compound	space group	method	result
Rb<sub>6</sub>Ge<sub>2</sub>O<sub>7</sub>	P2<sub>1</sub>/c	DFT (r2SCAN)	bulk modulus 38 GPa
Rb<sub>2</sub>U<sub>2</sub>SnTe<sub>6</sub>	C2/m	hybrid DFT (HSE06)	calculated band gap 1.42 eV
Y<sub>3</sub>RhPt<sub>2</sub>In<sub>2</sub>Ge	Amm2	DFT (r2SCAN)	states at Fermi level with spin-orbit coupling 0.54 per eV per atom
C<sub>14</sub>H<sub>14</sub>N<sub>2</sub>Na<sub>2</sub>O<sub>5</sub>	Pc	r²SCAN+rVV10	formation energy -0.48 eV per atom